According to DFT-r2SCAN, Ca2Au6Ge3 in P-62m, hexagonal has a density ρ of 10.79 g/cm^3, an E_hull (compound itself excluded from the hull) of 26 meV/atom, a cohesive energy E_c of 3.75 eV per atom and a D(E_F) of 0.40 per eV per atom.
According to r2SCAN+rVV10, K2S in P63/mmc, hexagonal has a density ρ of 2.21 g/cm^3, an E_hull (compound itself excluded from the hull) of 41 meV/atom and a cohesive energy E_c of 2.87 eV per atom. In the lab, K2S (Fm-3m) shows a cohesive energy of 199.9 kcal/mol (experimental atomization energy per formula unit). In the lab, K2S (phase not stated) shows a density of 1.805 g/cm³ (287 K, cubic).